At the PBEsol level, Lu3C in Immm shows an isotropic aggregate VS of 2.137 km/s and a Debye temperature derived from elastic moduli of 251.6 K. At the LDA level, Al3As2Sb in P3m1 shows an isotropic aggregate VS of 3.019 km/s and a Debye temperature derived from elastic moduli of 345.3 K. At the r²SCAN level, RuRh2Zn in Cmmm shows an isotropic aggregate VS of 2.955 km/s and a Debye temperature derived from elastic moduli of 412.9 K. According to PET-MAD-S 1.6 (machine-learned potential), AgCu7P4 in P-43m has an isotropic aggregate VS of 2.266 km/s and a Debye temperature derived from elastic moduli of 314.6 K.